crystal & space group & case & theory & result \\
\hline
C₂LiN₄Y & Pbcn & electrons as charge carriers & r2SCAN + spin-orbit coupling & Seebeck coefficient S at T = 300 K and doping concentration 1e+18 cm⁻³ -642 μV K⁻¹; Seebeck coefficient S at T = 300 K and doping concentration 1e+19 cm⁻³ -445 μV K⁻¹; Seebeck coefficient S at T = 300 K and doping concentration 1e+20 cm⁻³ -256 μV K⁻¹; Seebeck coefficient S at T = 300 K and doping concentration 1e+21 cm⁻³ -113 μV K⁻¹ \\
calcite-type BGaO₃ & - & - & r²SCAN & low-frequency dielectric constant 9.9 \\